A surface Ti atom (bonded to 7 Si, and to O of the adsorbate; level with the adsorbate-free surface's top heavy atom) beside intact adsorbed HCHO on clean C54 TiSi2(001) surface (coverage 0.64 per nm²) was studied in r2SCAN+rVV10 (remark: the thin slab distorts; the surface is metastable, as it has a lower form), where its min. Ti-Si bond distance equals 2.56 angstrom, its longest Ti–Si bond length equals 2.96 angstrom and its Ti–O(ads) bond length equals 2.24 angstrom.